Calculations on TaTcSi in Pnma with r2SCAN yield a shear modulus of 97 GPa and a Young's modulus of 255 GPa.

With r2SCAN, we obtain for MgZn3Sb4 in P21 a volume of 25.4 Å³ per atom.